Simulation summary

- hafnium(IV) oxide [Pca2<sub>1</sub>], H interstitial paired with an Y-on-Hf substitution, charge +1, spin 1/2, about C1 symmetry, nucleus: Hf with 7 O at 2.05 to 2.22 Å, 2.15 Å from the atom with the most spin: r2SCAN on HSE06 geometries (remark: the electron may be partly the host's own; the isotropic part lacks core polarization) A<sub>iso</sub>(¹⁷⁷Hf) -19.9 MHz, ¹⁷⁷Hf anisotropic hyperfine parameter b (A∥ = a + 2b) 0.59 MHz
- α-cristobalite SiO<sub>2</sub>(101) slab with single (Q3) silanols at a coverage of 4.9 nm⁻², Sb atom (in C6H18SbSi2Sn; bonded to 2 Si and Sn) of the adsorbed product of the step O-SnCl* + Sb(SiMe3)3 → O-Sn(Sb(SiMe3)2)* + SiMe3Cl (earlier: SnCl2 binds at O-H and loses Cl as HCl), coverage 0.61 per nm²: HSE06 ΔSCF on r2SCAN+rVV10 geometries (remark: not checked against measurements; the product may have lower forms) core-level Sb 3d5/2 binding-energy shift (relative to Sb bonded to 3 Si in gaseous Sb(SiMe3)3) -0.35 eV